First-principles data

1. Hf2SiS6 (P-31m): r2SCAN+D3(BJ) heat of formation -1.4 eV/atom
2. YRhNi (Imma): MS0 heat of formation -0.6 eV/atom
3. ZnHg2Te3 (I212121): mBEEF (remark: doubtful: it includes the strain energy of another functional's geometry) heat of formation -0.2 eV/atom
4. BaMoSe4 (I41/a): DFT (r2SCAN) heat of formation -1.0 eV/atom
5. LaHgAsO (P4/nmm): DFT (r2SCAN) heat of formation -1.8 eV/atom
6. BaAu3Si (R3m): DFT-LDA heat of formation -0.6 eV/atom
7. TiNbAlC (P-3m1): r2SCAN+SOC heat of formation -0.7 eV/atom
8. Zr3CdC (Pm-3m): DFT (PBEsol) heat of formation -0.5 eV/atom